Calculated properties

1. pyrite-type ZnSe2 (Pa-3), neutral Zn vacancy, 24-atom cell: LDA computed widest gap near the Fermi level 0.598 eV, computed gap between filled and empty levels 0.000 eV
2. InGa2AlP4 (Cm), (010) surface, 3.9 Å film: PBEsol surface energy 0.63 J/m2
3. Sn3SSe5 (P31m), two-dimensional (2D) nanosheet, 2L: PBE0@PBE (remark: doubtful) ionization energy 7.03 eV
4. In2AlP2Sb (P-3m1), neutral V_Al, vs. pure elements, 24 atoms/cell: LDA formation energy 2.20 eV
5. MgS, (001) film, about 10 Å thick, with Cd for the outermost Mg: r2SCAN electron affinity 4.23 eV
6. ordered In0.5Al0.5N (R3m), (11-20) facet, 9.9 Å thick film: PBE ionization energy 5.17 eV
7. Si2GeO6 (C2): MACE-MPA-0+D3(BJ) (machine-learned potential) energy of mixing from SiO2 and GeO2 in the P3221 structure 7.185 meV/atom
8. G-phase MnAl12, (001) facet, 7.4 Å thick film: r2SCAN mean distance to the nearest neighbour 2.592 Å, distance between the film's outermost nuclei 6.246 Å, shortest distance between two atoms 2.516 Å
9. YSc2N3 (Cmcm): PBE (remark: doubtful: the gap is so narrow that the bands may be crossed or inverted) computed smallest direct gap 0.201 eV
10. SrCuSb (P63/mmc), neutral Cu vacancy, 24-atom cell, from the pure elements: LDA (remark: doubtful: it includes the strain energy of another functional's geometry) formation energy 0.16 eV
11. PdNi5, (100)-oriented slab, ≈8-Å-thick layer, film plane {110} in the underlying cubic frame: PBE work function 4.06 eV
12. Ti4C3 (R-3m), Hg_Ti (site 2 of 2), 1-in-16 replacement: PBE (remark: doubtful) density of states within about 0.4 eV of the Fermi level 0.586 states/eV per atom
13. MoSeTe (R3m), two-dimensional (2D) nanosheet, 3L: PBE+D3(BJ) cleavage energy 0.66 J/m2
14. ordered In0.75Al0.25Se (P3m1): vdW-DF2 hole mass (harmonic mean over directions) 0.193 m_e
15. Co3Al8 (C2/m), neutral V_Co (next to 11 Al and 1 Co), 33-atom supercell: LDA mean outward shift of the defect site's first shell of neighbours 0.024 Å, largest shift of a host atom 0.133 Å
16. rock-salt HfN (Fm-3m), (001) facet, 4.5 Å thick film: r2SCAN+D3(BJ)-ATM density of states within about 0.2 eV of the Fermi level 0.450 states/eV per atom
17. ordered Ga0.4Al0.6Sb (Cm), (11-20) facet, 4.3 Å thick film: r2SCAN mean distance to the nearest neighbour 2.613 Å, distance between the film's outermost nuclei 2.760 Å, shortest distance between two atoms 2.604 Å
18. MoSi2-type Hf2Cu (I4/mmm): r2SCAN density of states within about 0.2 eV of the Fermi level 0.456 states/eV per atom, mean Fermi velocity 4.096 10⁵ m/s
19. cubic ScN, (110) facet, 6.4 Å thick film: PBE ionization energy 3.51 eV
20. tetragonal SiS2 (I-42d), (110) facet, 7.6 Å thick film: PBE0@PBE electron affinity 3.70 eV
21. MnFe3 (Cmmm), (010) facet, 4.0 Å thick film: r2SCAN density of states within about 0.2 eV of the Fermi level 1.326 states/eV per atom, spin polarisation near the Fermi level -42.16 %, largest spin moment on one atom 2.911 μB
22. Pd2BiSb (P-6m2), (11-20) facet, 4.2 Å thick film: PBE mean distance to the nearest neighbour 2.656 Å, distance between the film's outermost nuclei 2.823 Å, shortest distance between two atoms 2.632 Å
23. CoTe2 (Pnnm), Ni_Co, 1-in-8 replacement: r2SCAN density of states within about 0.4 eV of the Fermi level 0.738 states/eV per atom
24. ordered Hf0.5Ti0.5O2 (C2/m), (100) facet, 15.1 Å thick film: PBEsol mean distance to the nearest neighbour 1.941 Å, distance between the film's outermost nuclei 13.50 Å, shortest distance between two atoms 1.877 Å
25. TiMo (Cmmm), (010) facet, 4.6 Å thick film: WC density of states within about 0.2 eV of the Fermi level 1.295 states/eV per atom
26. ordered GaTe0.5Se0.5 (P3m1), neutral V_Ga (site 1 of 8), 48-atom supercell: optB88-vdW (remark: doubtful: the moment doesn't fit the electron count, so bands are partly filled on this k-mesh) net spin moment of the cell 0.554 μB, largest spin moment on one atom 0.072 μB
27. Al5In3N4P4 (Cm): r2SCAN (remark: doubtful: it includes the strain energy of another functional's geometry) formation energy -0.60 eV/atom
28. ferroelectric orthorhombic ZrO2, (100) facet, 5.3 Å thick film: LDA ionization energy 7.75 eV
29. KYAl8 (C2/m): LDA shortest distance between two atoms 2.525 Å
30. CuPt-ordered GaP0.5As0.5, (11-20) facet, 6.0 Å thick film: HSE06@PBE computed band gap 1.00 eV; vs experimental value: bulk GaP0.5As0.5 (alloy, F-43m): band gap = 2.05 eV
31. orthorhombic TlI, two-dimensional (2D) nanosheet, 3L: r2SCAN ionization energy 5.28 eV; vs experimental value: TlI (Cmcm): ionisation energy = 5.6 eV (photoelectric emission)
32. MoP2 (Cmc21), (010) surface, 5.6 Å film: revPBE (remark: doubtful: it includes the strain energy of another functional's geometry) surface energy 1.10 J/m2